DFT results

## Rh in Fm-3m, free-standing 1.1 nm thick (111) film, 5 atomic layers, with 8 F atoms/nm² adsorbed in an ordered layer on the top face
r2SCAN results
remark: this method missed its lab check on elements' work functions
electron work function W, mean of the top and bottom sides: 5.96 eV

## amorphous In-Ga-Zn-O (In:Ga:Zn = 10:1:1), In atom (bonded to 4 O at 2.04 to 2.17 Å), sample 2, generated by quenching, no defect introduced
r²SCAN with semicore states results
remark: such values missed their lab check, which had only other elements; a learned potential made the glass
C_Q(¹¹⁵In): 292 MHz

## Si(111) terminated with one H per outermost Si atom, etch step (*Si)3SiF + HCl(g) → (*Si)2SiClF + *SiH (HCl breaking the Si-Si back bond), A = 1.15 nm² per surface cell
HSE06-D3(BJ)//r²SCAN+rVV10 results
remark: r2SCAN+rVV10 missed its lab check on barriers
E_a from the adsorbed state: 1.91 eV
E_TS − E_separated reactants: 1.66 eV
reverse reaction barrier: 1.80 eV

## atomic Ir adsorbed on Ir(111) precovered with 3.9 I per nm², 1.03 nm² cell
r²SCAN+rVV10//rev-vdW-DF2 results
remark: the same calculation in rev-vdW-DF2 missed its lab check on clean surfaces
formation energy referenced to solid Ir: 1.73 eV
change in adsorption energy relative to the clean surface (positive = weaker binding): -0.20 eV